Simulation summary

Task: estimate the DFT (PBE) result for a neutral As vacancy (next to 2 Al and 2 In) in In3Al3As5Sb (Cm) (36-atom cell).
Answer: average outward displacement of the defect's nearest neighbors -0.153 Å and greatest distance moved by any host atom 0.546 Å

Task: estimate the DFT (PBEsol) result for a neutral Al vacancy (site 2 of 2) in InAl2P3 (P3m1) (24-atom cell) (remark: doubtful).
Answer: average outward displacement of the defect's nearest neighbors -0.061 Å

Q: What does r2SCAN+D3(BJ) give for the $\mathrm{Va_{Cl}}^{0}$ defect in rhombohedral CdCl$_{2}$ (R$\bar{3}$m, rhombohedral) (simulation box of 48 atoms)?
A: The average outward displacement of the defect's nearest neighbors is -0.157 Å and the greatest distance moved by any host atom is 0.168 Å.

Task: estimate the DFT (PBEsol) result for the $\mathrm{Va_{Sc}}^{0}$ defect in rock-salt ScN (simulation box of 32 atoms).
Answer: average outward displacement of the defect's nearest neighbors 0.124 Å and greatest distance moved by any host atom 0.124 Å

Task: estimate the DFT (PBEsol) result for a neutral Ga-on-P antisite in GaAlP2 (P-4m2) (32-atom cell).
Answer: average outward displacement of the defect's nearest neighbors 0.080 Å and greatest distance moved by any host atom 0.121 Å

Q: What does DFT (PBE) give for the $\mathrm{Va_{Cu}}^{0}$ defect in trigonal ScCu$_{2}$GaO$_{4}$ (P$\bar{3}$m1, trigonal) (simulation box of 32 atoms)?
A: The average outward displacement of the defect's nearest neighbors is 0.088 Å and the greatest distance moved by any host atom is 0.103 Å.

Q: What does r2SCAN+D3(BJ) give for the $\mathrm{Se_{Bi}}^{0}$ defect (site 1 of 4) in monoclinic ordered Bi$_{2}$Se$_{1.5}$Te$_{1.5}$ (Cm, monoclinic) (simulation box of 30 atoms)?
A: The average outward displacement of the defect's nearest neighbors is -0.027 Å and the greatest distance moved by any host atom is 0.281 Å.

Task: estimate the rev-vdW-DF2 result for the $\mathrm{Te_{S}}^{0}$ defect in hexagonal ordered W$_{0.5}$Mo$_{0.5}$STe (P$\bar{6}$m2, hexagonal) (simulation box of 24 atoms).
Answer: average outward displacement of the defect's nearest neighbors 0.082 Å and greatest distance moved by any host atom 0.086 Å

Task: estimate the DFT (PBE) result for the $\mathrm{Va_{Ge}}^{0}$ defect in rhombohedral ordered RuGe$_{0.25}$Si$_{0.75}$ (R3, rhombohedral) (simulation box of 32 atoms).
Answer: average outward displacement of the defect's nearest neighbors -0.068 Å and greatest distance moved by any host atom 0.138 Å

Q: What does DFT (PBEsol) give for a neutral Co-on-Ni antisite in Ta2CoNiSi2 (R3m) (24-atom cell)?
A: The average outward displacement of the defect's nearest neighbors is -0.016 Å and the greatest distance moved by any host atom is 0.023 Å.

Task: estimate the DFT (PBE) result for the $\mathrm{Ge_{C}}^{0}$ defect in trigonal Ge$_{2}$SiC (P3m1, trigonal) (simulation box of 36 atoms).
Answer: average outward displacement of the defect's nearest neighbors 0.308 Å and greatest distance moved by any host atom 0.329 Å

Task: estimate the r2SCAN meta-GGA result for a neutral Hg-on-Zn antisite in HgZnTe2 (P63mc) (32-atom cell).
Answer: average outward displacement of the defect's nearest neighbors 0.135 Å and greatest distance moved by any host atom 0.170 Å

Q: What does DFT (PBE) give for the $\mathrm{Va_{I}}^{0}$ defect in hexagonal LiIO$_{3}$ (simulation box of 30 atoms)?
A: The average outward displacement of the defect's nearest neighbors is -0.597 Å and the greatest distance moved by any host atom is 1.660 Å.

Q: What does PBE+D3(BJ) give for a neutral Te-on-W antisite (next to 2 Mo and 6 Te) in W2Mo2SeTe7 (Pm) (24-atom cell)?
A: The average outward displacement of the defect's nearest neighbors is 0.215 Å and the greatest distance moved by any host atom is 0.573 Å.

Task: estimate the PBE+D3(BJ) result for a neutral Nb-on-W antisite (site 1 of 2) in TaNbW2Se8 (Pmm2) (24-atom cell).
Answer: average outward displacement of the defect's nearest neighbors 0.029 Å and greatest distance moved by any host atom 0.029 Å

Task: estimate the r2SCAN meta-GGA result for a neutral Nb vacancy (site 5 of 5) in Nb5C2N3 (Cm) (30-atom cell).
Answer: average outward displacement of the defect's nearest neighbors 0.163 Å and greatest distance moved by any host atom 0.198 Å